crystal; symmetry; functional; remark; result
Co2CuIn; P4/mmm, #123; PET-OMat-S (machine-learned potential); doubtful: it relaxed to a cell whose proportions differ from the given one's by over 8%; ω_max(Γ) of the simulation cell 255.7 cm⁻¹
Rb2K2SeS; Pmn21, #31; hybrid DFT (HSE06); -; "ω_max(Γ) of the simulation cell 185.4 cm⁻¹; energy relative to the composition-weighted average of RbKS and RbKSe in their Pnma forms 3.151 meV atom⁻¹"